Simulation summary

| Compound | Space group | Theory | Remark | Magnetic moment [μB/atom] |
|---|---|---|---|---|
| GaCo$_5$Tc$_6$ | Pmma | DFT (r2SCAN) | the magnetic order is undecided | 0.0 |
| Hf$_2$C | P$\bar{3}$m1 | DFT (r2SCAN) | - | 0.0 |
| Au5ZnGa | Cm | DFT (r2SCAN) | - | 0.0 |
| ZrBaO$_3$ | P6$_3$/mmc | DFT (r2SCAN) | - | 0.0 |